First-principles data

AgScSrTe3 (P2_1/m) was studied in r2SCAN, where its orientationally averaged effective hole mass (harmonic average) equals 0.374 m_0, its arithmetic mean of the Voigt and Reuss shear moduli equals 18.92 GPa, its VRH Young's modulus equals 48.83 GPa, its Poisson's ratio (Hill) equals 0.291 and its isotropic aggregate V_P equals 3.339 km/s. Within r2SCAN, ordered ZnS0.4Se0.2Te0.4 (Cm) is found to have an orientationally averaged effective hole mass (harmonic average) of 0.430 m_0. Within PBEsol+U+D3(BJ), K2Li4O6U (P-3m1) (remark: doubtful) is found to have an orientationally averaged effective hole mass (harmonic average) of 2.210 m_0. Within rVV10, C22H14N2O2S (C2/c) (+1.6% biaxial strain parallel to (100), zero out-of-plane strain) (remark: doubtful) is found to have an orientationally averaged effective hole mass (harmonic average) of 6.807 m_0. carbon dioxide phase III was studied in mTASK, where its orientationally averaged effective hole mass (harmonic average) equals 3.698 m_0. Within PBEsol+D3, ordered Cs0.5K0.5ZnP (P-3m1) is found to have an orientationally averaged effective hole mass (harmonic average) of 0.197 m_0. Within PBEsol, AuBGeS4 (I-4) (in the unit cell of AgBGeS4) is found to have an orientationally averaged effective hole mass (harmonic average) of 1.547 m_0, an arithmetic mean of the Voigt and Reuss shear moduli of 19.41 GPa, a VRH Young's modulus of 52.55 GPa, an elastic tensor component C11 of 86.42 GPa and an elastic tensor component C12 of 33.72 GPa. O8ScTa2Y (I-4) was studied in r2SCAN (remark: doubtful), where its orientationally averaged effective hole mass (harmonic average) equals 1.939 m_0. paraelectric barium aluminate (+2.4% [0001] uniaxial strain, lateral dimensions fixed) was studied in HSE06 (remark: doubtful), where its orientationally averaged effective hole mass (harmonic average) equals 2.013 m_0. Within HLE16, CaS3Zn2 (C2/m) is found to have an orientationally averaged effective hole mass (harmonic average) of 0.785 m_0. C2CdN2S2 (C2/c) (in the unit cell of CaC2N2S2) was studied in LDA, where its orientationally averaged effective hole mass (harmonic average) equals 1.322 m_0. In experiments on unstrained SnS (orthorhombic, Pnma), the hole mass is 0.95 m_e (density-of-states). Within LMBJ, beta-SnS (Cmcm) (+2% biaxial strain in the (010) plane) is found to have an orientationally averaged effective hole mass (harmonic average) of 0.185 m_0. MgAgGaSe3 (Cm) was studied in rSCAN, where its orientationally averaged effective hole mass (harmonic average) equals 0.860 m_0. scandium(III) sulfide (Fddd) (+1.6% [001] uniaxial strain) was studied in r2SCAN, where its orientationally averaged effective hole mass (harmonic average) equals 0.527 m_0, its strain-induced change in total energy equals 1.885 meV/atom and its longitudinal stress in uniaxial tension (+) or compression (−) equals 1.748 GPa. Within TM, gamma-tellurium dioxide (shear strain of +6.75% between the [010] and [100] directions) is found to have an orientationally averaged effective hole mass (harmonic average) of 3.402 m_0. Na3ClI2 (Imm2) was studied in LDA (remark: doubtful), where its orientationally averaged effective hole mass (harmonic average) equals 1.662 m_0. Within r2SCAN, Cu2O8Ti3 (C2/m) (remark: doubtful) is found to have an orientationally averaged effective hole mass (harmonic average) of 2.874 m_0. Within r2SCAN, Ca2MgS3 (P-3m1) is found to have an orientationally averaged effective hole mass (harmonic average) of 0.564 m_0, an arithmetic mean of the Voigt and Reuss shear moduli of 43.48 GPa, a VRH Young's modulus of 107.2 GPa, an elastic tensor component C11 of 120.5 GPa and an elastic tensor component C12 of 39.62 GPa. Within r2SCAN, In7Te10 (R32) (at 3 GPa) is found to have an orientationally averaged effective hole mass (harmonic average) of 1.668 m_0. Within PBEsol+D3(BJ), CdLi2S3SiTe (Cm) is found to have an orientationally averaged effective hole mass (harmonic average) of 0.969 m_0. Within PBEsol, ScWN3 (R3c) (remark: doubtful) is found to have an orientationally averaged effective hole mass (harmonic average) of 0.746 m_0. Within r2SCAN+D3(BJ), Cl6Mo (P-31m) is found to have an orientationally averaged effective hole mass (harmonic average) of 1.865 m_0. Within r2SCAN+D3(BJ), C4H4N6S2 (C2/c) (at p = 8 GPa) is found to have an orientationally averaged effective hole mass (harmonic average) of 1.859 m_0. CoH6LiPb (P3m1) was studied in MGGAC, where its orientationally averaged effective hole mass (harmonic average) equals 0.931 m_0. Al2BaO6Zr (P2_1/c) (at p = 10 GPa) was studied in vdW-DF-C09, where its orientationally averaged effective hole mass (harmonic average) equals 1.411 m_0. C6Cl2N2S4 (P2_1/c) (at p = 2 GPa) was studied in rVV10 (remark: doubtful), where its orientationally averaged effective hole mass (harmonic average) equals 1.698 m_0. Within r2SCAN, Cd2MgTe3 (Cc) (+1% [010] uniaxial strain) is found to have an orientationally averaged effective hole mass (harmonic average) of 0.316 m_0, a strain-induced change in total energy of 0.380 meV/atom and a longitudinal stress in uniaxial tension (+) or compression (−) of 0.386 GPa. C14H24Si2 (C2/m) was studied in r2SCAN+D3(BJ) (remark: doubtful), where its orientationally averaged effective hole mass (harmonic average) equals 2.814 m_0. Within GFN1-xTB (tight binding), a two-dimensional crystal of ordered W0.5Mo0.5S1.5Se0.5 (uniaxial strain ε_yy = +2%, y in-plane and ⊥ shortest lattice vector) is found to have an orientationally averaged effective hole mass (harmonic average) of 1.221 m_0, a strain-induced change in total energy of 3.382 meV/atom and a σ_2D (uniaxial, tensile positive) of 1.729 N/m. Al2O6Te (P-31m) (under biaxial strain of -3% in the (11-20) plane) was studied in LDA, where its orientationally averaged effective hole mass (harmonic average) equals 0.956 m_0. FGeO3PbTl (P-6m2) was studied in mBJ, where its orientationally averaged effective hole mass (harmonic average) equals 1.496 m_0. potassium tetratitanate (C2/m) (+1.2% [010] uniaxial strain) was studied in PBEsol, where its orientationally averaged effective hole mass (harmonic average) equals 4.526 m_0, its strain-induced change in total energy equals 1.037 meV/atom and its longitudinal stress in uniaxial tension (+) or compression (−) equals 2.102 GPa.